Calculated properties

Ti9InGa2N3 in P-3m1 by vdW-DF-cx (remark: doubtful: it includes the strain energy of another functional's geometry) -> energy of mixing from Ti3InN and Ti3GaN in the Pm-3m structure 3.607 meV/atom